Computed values

With r²SCAN+rVV10, we obtain for Bi2SiS5 (P21/c) a density of 5.15 g/cm³, an energy above competing phases of 51 meV/atom and a cohesive energy of 3.68 eV/atom.

Calculations on Cu4TaO4 (No. 13) with r2SCAN yield a volume of 12.8 Å³ per atom.

Calculations on the (10-11) surface plane of BaRu2O6 (No. 162) with r2SCAN yield a surface energy of 0.75 J/m².

With r²SCAN+rVV10, we obtain for Ru2P2Se (No. 36) a density of 7.30 g/cm³, an energy above competing phases of 220 meV/atom, a cohesive energy of 5.10 eV/atom and a states at Fermi level of 0.09 per eV per atom.

Calculations on Au2OsO6 (No. 2) (spin-restricted) with r2SCAN yield a volume of 15.7 Å³ per atom.

With r2SCAN, we obtain for SnTaO3 (C2) a bulk modulus of 72 GPa.

Calculations on Ta2Zn4N (No. 98) with r2SCAN yield a net magnetic moment of 0.00 μB per atom.

Calculations on FeTa2Te6 (No. 12) with r²SCAN+rVV10 yield a density of 8.08 g/cm³, an energy above competing phases of 17 meV/atom and a states at Fermi level of 0.24 per eV per atom.

Calculations on Tl2HgCd3Te5 (No. 8) with r²SCAN+rVV10 yield a volume of 34.1 Å³ per atom.

With r²SCAN+U, we obtain for Fe3O4 (No. 12) a shear modulus of 62 GPa and a Young's modulus of 166 GPa. Experiment gives Fe3O4 (magnetite, Fd-3m) a Young's modulus of 230.8 GPa. Experiment gives Fe3O4 (magnetite, inverse spinel, Fd-3m) a shear modulus of 60.3 GPa (single crystal, VRH average from single-crystal constants, GHz ultrasonic interferometry).

Calculations on Y2MoO5 (No. 10) with r2SCAN yield a theoretical band gap of 0.68 eV.

Calculations on NiPd3Se (No. 4) with r2SCAN yield a formation energy of -0.09 eV per atom.

With r²SCAN+U, we obtain for Ni2Fe3AlO8 (No. 74) a density of 5.11 g/cm³.

With r2SCAN, we obtain for the (101) surface plane of FeAg (No. 123) a surface energy of 1.32 J/m².

Calculations on Sb2TeS2 (No. 160) with r²SCAN+rVV10 yield a net magnetic moment of 0.00 μB per atom.

With r2SCAN, we obtain for Cs2AgCu2Fe2TaSe8 (P2) a density of 4.75 g/cm³, an energy above competing phases of 50 meV/atom and a cohesive energy of 3.83 eV/atom.